Computed values

Formula & Space group & System & Theory & Remark & Result \\
\hline
CdZn$_3$ & R$\bar{3}$m, No. 166 & cell parameters taken from Zn$_3$In & HSE06 hybrid DFT & doubtful & mean Fermi velocity 10.79 10⁵ m/s \\
Mn2AlGe & I4mm & -1% uniaxial strain along [110] & r2SCAN meta-GGA & - & mean Fermi velocity 2.125 10⁵ m/s; energy relative to the unstrained cell 1.106 meV/atom; uniaxial stress, positive in tension -2.630 GPa \\
IrMnHf$_2$ & Fm$\bar{3}$m, No. 225 & - & r2SCAN-L & doubtful & mean Fermi velocity 3.645 10⁵ m/s \\
L12 Ni$_3$Ge & - & (111) biaxial strain, ε = -1.5% & MS-PBEl & - & mean Fermi velocity 1.608 10⁵ m/s; energy relative to the unstrained cell 6.227 meV/atom; mean in-plane stress, positive in tension -6.875 GPa \\
Pd$_2$Ta & Immm, No. 71 & (001) biaxial strain, ε = +2.4% & DFT (PBEsol) & - & mean Fermi velocity 5.018 10⁵ m/s; energy relative to the unstrained cell 21.04 meV/atom; mean in-plane stress, positive in tension 8.950 GPa \\
Zr3Mg & Pmmm & on the lattice of Zr3Zn & DFT (PBEsol) & doubtful & mean Fermi velocity 3.091 10⁵ m/s \\
Ti3In & Pm-3m & - & LDA (VWN) & doubtful & mean Fermi velocity 1.931 10⁵ m/s \\
InLaAlSr & P4mm, No. 99 & - & r2SCAN meta-GGA & doubtful & mean Fermi velocity 4.823 10⁵ m/s \\
InSn & P4/mmm & - & DFT (PBEsol) & doubtful & mean Fermi velocity 10.68 10⁵ m/s \\
PdNiSc$_2$ & P4/mmm, No. 123 & - & HSE06 hybrid DFT & - & mean Fermi velocity 7.481 10⁵ m/s; shear modulus (Hill average) 42.34 GPa; Young's modulus (Hill average) 113.1 GPa; elastic constant C11 161.4 GPa; elastic constant C12 94.40 GPa; elastic constant C13 84.09 GPa \\
NaSrBa$_2$ & F$\bar{4}$3m, No. 216 & cell parameters taken from Ba$_2$SrCa & LAK & doubtful & mean Fermi velocity 2.519 10⁵ m/s \\
ScNb2Si & P4/mmm & - & optB86b-vdW & doubtful & mean Fermi velocity 2.971 10⁵ m/s \\